Sr₃Fe₂HfO₉ [P-3m1, #164] by r²SCAN+U → ΔHf -2.7 eV atom⁻¹
Sc5Ni2Ir [I4/mcm] by r2SCAN → ΔHf -0.6 eV atom⁻¹